First-principles data

We ran r²SCAN on θ-CuAl2 (211) twin boundary with Ru replacing Al (solute coverage 1.36 atoms/nm²) (remark: may include another fault beside the boundary) and found that its smallest distance between an ruthenium atom and any aluminum atom is 2.49 Å, its smallest distance between an ruthenium atom and any copper atom is 2.74 Å, its Bader partial charge on the Ru solute is -2.53 e and its expansion normal to the boundary relative to the clean boundary is -0.02 Å.